r2SCAN+SOC gives a neutral vacancy on the Pd sublattice in PdCuAl2 (P4/mmm) (32-atom cell, chemical potentials of the pure elements) (remark: doubtful: it includes the strain energy of another functional's geometry) a defect formation enthalpy ΔH_f of 1.8 eV.
PBEsol+DMFT gives P substituting for Se in Ni3InSnSe2 (R-3m) (1 in 8) a maximum PM-phase persistent d-shell moment of 0.075 μB and a maximum instantaneous local moment of a d shell of 0.986 μB.
GAM gives Ba3Ti2O6 (I4/mmm) a density of states N(E) averaged over approximately E_F ± 0.4 eV of 0.450 states/eV per atom.
SG4 gives Mg2AlGa3O8 (R-3m) a hole effective mass (harmonic mean over directions) of 1.413 m0, a modulus of rigidity (Hill average) of 81.85 GPa, a VRH-averaged elastic modulus E of 213.2 GPa, a highest phonon frequency at q = 0 for the cell used in the calculation of 692.7 1/cm, an excess enthalpy over a mechanical mixture of Fd-3m MgAl2O4 and Fd-3m MgGa2O4 of 5.360 meV/atom and a Poisson's ratio (Voigt–Reuss–Hill average) of 0.302.